At the ensemble Monte Carlo (on r2SCAN's valleys corrected by HSE06) level, Cu2BeSnS4 [I-42m] shows an electron drift velocity at 100 kV/cm of 1.02 10⁷ cm/s.

At the ensemble Monte Carlo (on r2SCAN's valleys corrected by HSE06) level, BeGeAsP [Cc, No. 9] shows an electron drift velocity at 100 kV/cm of 0.91 10⁷ cm/s.

At the ensemble Monte Carlo (on r2SCAN's valleys corrected by HSE06) level, ordered Mg0.5Hg0.5GeP2 [I-4, No. 82] shows an electron drift velocity at 100 kV/cm of 0.82 10⁷ cm/s.

According to ensemble Monte Carlo (on r2SCAN's valleys corrected by HSE06), Al2ZnGeN4 [I-42m, No. 121] has an electron drift velocity at 100 kV/cm of 1.96 10⁷ cm/s.

According to ensemble Monte Carlo (on r2SCAN's valleys corrected by HSE06), 3C-gallium(III) phosphide has an electron drift velocity at 100 kV/cm of 0.97 10⁷ cm/s.